Simulation summary

[vdW-DF] InAlO3 (Imma): hole effective mass (harmonic mean over directions) = 1.800 m₀, Voigt–Reuss–Hill shear modulus = 98.67 GPa, polycrystalline Young's modulus (Hill) = 247.3 GPa
[MACE-MPA-0 (machine-learned potential)] orthorhombic Ga3AlP2Bi2 (Amm2) (remark: doubtful: it relaxed to a cell whose proportions differ from the given one's by over 8%): Voigt–Reuss–Hill shear modulus = 20.46 GPa, polycrystalline Young's modulus (Hill) = 54.56 GPa, polycrystalline Poisson's ratio ν (Hill average) = 0.334, longitudinal acoustic velocity (polycrystalline average) = 3.805 km s⁻¹, polycrystalline transverse sound velocity = 1.902 km s⁻¹, Debye temperature from elastic constants = 213.7 K